According to PBEsol ΔSCF on r2SCAN geometries, a complex of a tungsten-for-hafnium substitution and an oxygen-site vacancy in ordered Hf0.5Zr0.5O2 (space group Pc, no. 7) (polar orthorhombic phase, Hf and Zr in alternate (001) planes, charge +2, on the O site with 2 Hf at 2.13 to 2.25 Å and 2 Zr at 2.13 to 2.26 Å, atom: O with 1 W at 1.85 Å, 1 Hf at 2.27 Å and 1 Zr at 2.29 Å, 1.9 Å from the defect) (remark: such values missed their lab check; the ground state's spin is unsure) has an O 1s binding energy shift with respect to the corresponding site in the pristine bulk of 1.04 eV and an O 1s XPS chemical shift vs. the mean of all oxygen sites in the defect-free crystal of 0.81 eV.

At the LAK ΔSCF on r2SCAN geometries level, an O atom (bonded to 3 Al at 1.75 to 1.94 Å; 2.4 Å from the defect's centre; 3.0 Å into the amorphous Al2O3 from the electrode's outer plane) at an O vacancy (1.2 Å outside the electrode's outer plane) in a stack of Mo(110)–amorphous Al2O3–Mo(110) junction with O added at an areal density of 6.2 nm⁻² (remark: atoms' shifts narrowly missed their lab check; one small model of the interface; the stack has a lower, rebuilt form; the shift's zero is unsure by a few tenths of an eV) shows a ΔEB(O 1s) relative to the mean EB 3 to 5.5 Å from the metal in amorphous Al2O3 without the defect of -0.69 eV.

At the HSE06 ΔSCF on HSE06+D3(BJ) geometries level, an O atom (bonded to 3 Hf at 2.01 to 2.15 Å; 2.4 Å from the defect's centre; 6.5 Å into the amorphous HfO2 from the other interface) at an O vacancy (charge +2; 5.1 Å into the amorphous HfO2 from the interface) in a stack of monolayer MoS2 capped with amorphous HfO2 (remark: atoms' shifts narrowly missed their lab check; one small model of the interface; includes a wider rearrangement of the stack) shows a defect-induced shift in the O 1s binding energy of the same atom of 0.84 eV.

At the HSE06 ΔSCF level, an O atom (bonded to 2 Zr at 2.11 to 2.41 Å and 2 Hf at 2.16 to 2.27 Å; 2.2 Å from the defect's centre; 5.1 Å into the orthorhombic Hf0.5Zr0.5O2 from the interface) at an O vacancy (charge +2; 5.9 Å into the orthorhombic Hf0.5Zr0.5O2 from the interface) in a stack of orthorhombic Hf0.5Zr0.5O2(100) slab supported on non-crystalline SiO2 (remark: atoms' shifts narrowly missed their lab check; one small model of the interface; the alloy is an ordered stand-in) shows an O 1s core-level binding-energy shift relative to the mean line inside the defect-free orthorhombic Hf0.5Zr0.5O2 of 0.82 eV.